Simulation summary

We ran r²SCAN ΔSCF on Zr at the Al position next to Ca at the Al position (ZrAl–CaAl) in sapphire (Al2O3) (charge 0, atom: O with 2 Al at 1.84 to 1.86 Å, 1 Zr at 2.08 Å and 1 Ca at 2.36 Å, 2.1 Å from the defect) (remark: such values missed their lab check) and found that its core-level O 1s binding-energy shift (relative to the perfect crystal) is -0.46 eV, its initial-state part of the O 1s shift (relative to the perfect crystal) is -0.15 eV and its final-state (screening) part of the O 1s shift (relative to the perfect crystal) is -0.31 eV.
When an ordered monolayer of the thiol C4H10S (R-SH → RS* + ½ H2, R = butyl) on bare Al(111) (3.63 molecules per nm², 1 per cell) is calculated with rev-vdW-DF2 (remark: this kind of calculation missed its lab check), the monolayer thickness (from the uncoated surface's top atom to the molecules', not counting H) is 5.5 Å.
We ran LAK on r²SCAN geometries on a Ga atom (bonded to 4 O; 3.87 Å from the defect) at interstitial H (charge +1; as a hydroxyl; nearest metals Ga at 2.3 Å, Ga at 2.5 Å, In at 2.5 Å, Ga at 2.6 Å and Ga at 3.0 Å) in amorphous In-Ga oxide (In:Ga = 1:5) (remark: such values missed their lab check; a learned potential made the glass) and found that its quadrupole coupling C_Q of ⁷¹Ga is 24.9 MHz.
When a Hf atom (bonded to 6 O at 2.07 to 2.26 Å and 1 Al at 3.10 Å; 2.1 Å from the defect's centre; 1.4 Å into the amorphous HfO2 from the interface) at an O vacancy (charge 0; 0.1 Å into the amorphous Al2O3 from the interface) in a stack of amorphous HfO2 on amorphous Al2O3 is calculated with HSE06 ΔSCF (remark: atoms' shifts narrowly missed their lab check; one small model of the interface; a lower structure may be missing; the frozen core made Hf's shifts 21% too large in test molecules), the core-level Hf 4f binding-energy shift (relative to the mean line inside the amorphous HfO2 without the defect) is -0.31 eV.
When the reaction Ru(dmpd)2* → Ru(dmpd)* + dmpd* on Ru(0001) precovered with 5.0 O per nm² (1.59 nm² cell, dmpd: 2,4-dimethylpentadienyl) is calculated with r²SCAN+rVV10//rev-vdW-DF2 (remark: the same calculation in rev-vdW-DF2 missed its lab check on clean surfaces' barriers; the clean surface's value is doubtful; the clean surface was searched harder than the layer; DFT didn't follow the whole path; it binds differently on the clean surface), the energy of the transition state less that on the clean surface, both relative to the gas is 0.49 eV.
When Cr at the Ge position (CrGe) in rutile GeO2 (N↑ − N↓ equivalent to 2 μB at q = 0 and 3 μB at q = -1) is calculated with HSE06 + one-dimensional multiphonon theory (remark: other routes probably dominate; such values missed their lab check badly, and real capture can be far faster), the direct multiphonon capture cross-section at 300 K (hole capture at charge -1) is 2.5e-15 cm², the direct multiphonon capture cross-section at 150 K (hole capture at charge -1) is 4.4e-15 cm², the direct multiphonon capture cross-section at 450 K (hole capture at charge -1) is 2.2e-15 cm², the direct multiphonon capture coefficient at 300 K (hole capture at charge -1) is 2.6e-08 cm³/s and the activation energy of the capture cross-section near 300 K (hole capture at charge -1) is -0.01 eV.
We ran DFT-r2SCAN on an isolated 1.48 nm thick (11-20) slab of trigonal Al3Pd2 (P-3m1, no. 164) (7-layer slab) and found that its density of states at the Fermi level is 0.339 states/(eV atom).
We ran PBEsol ΔSCF on r²SCAN geometries on Y on Al's site next to interstitial N in wurtzite AlN (P63mc) (charge -1, atom: Y with 6 N at 2.18 to 2.83 Å, part of the defect) (remark: such values missed their lab check, which had only other elements) and found that its core-level Y 3d binding-energy shift (relative to Y on Al's site at charge 0) is -1.23 eV.
When Mn on Ga's site next to interstitial F in wurtzite GaN (P63mc) (charge +1, spin 1, about Cs symmetry, nucleus: N with 1 Mn at 1.91 Å and 3 Ga at 1.94 to 2.06 Å, 1.91 Å from the atom with the most spin) is calculated with r²SCAN on HSE06 geometries (remark: may be spin-contaminated; in a test radical the isotropic part was over 25% off the all-electron value), the isotropic ¹⁴N hyperfine coupling a is -2.91 MHz and the axial ¹⁴N hyperfine coupling b (A∥ = a + 2b) is -2.99 MHz.
We ran PBEsol on HSE06 geometries on Mo at the In position next to Mg at the In position (MoIn–MgIn) in bixbyite In2O3 (Ia-3, no. 206) (charge +1, spin 1/2, on the In site with 6 O at a mean 2.18 Å and the In site with 6 O at a mean 2.19 Å, about C1 symmetry, nucleus: In with 6 O at 2.12 to 2.27 Å, 3.4 Å from the atom with the most spin) (remark: the isotropic part lacks core polarization) and found that its isotropic ¹¹⁵In hyperfine coupling a is 285 MHz and its axial ¹¹⁵In hyperfine coupling b (A∥ = a + 2b) is 5.70 MHz.
We ran PBEsol ΔSCF on r²SCAN+rVV10 geometries on a C atom (in a molecule with no bond to the surface; bonded to 2 H, O and C; one of 3 alike) of intact adsorbed (3-aminopropyl)triethoxysilane on α-cristobalite SiO2(101) with 2.4 OSiMe3 and 2.4 OH per nm² (coverage 0.61 per nm²) (remark: its lab check passed, but had no case like this; one of several forms of this termination) and found that its core-level C 1s binding energy (from the vacuum level of the adsorbate-free surface, calibrated to one measured line) is 291.50 eV.
We ran DFT-r2SCAN on an In atom (bonded to 6 O; 3.77 Å from the defect) at an O vacancy (charge 0; the missing O was bonded to 2 In, 1 Ga and 1 Zn; nearest metals Zn at 1.4 Å, In at 1.8 Å, In at 2.3 Å, Ga at 2.7 Å and Ga at 3.8 Å) in amorphous InGaZnO_x (In/Ga/Zn molar ratio 2/3/1) (remark: such values missed their lab check, which had only other elements; a learned potential made the glass) and found that its quadrupole coupling C_Q of ¹¹⁵In is 166 MHz and its field-gradient asymmetry η is 0.69.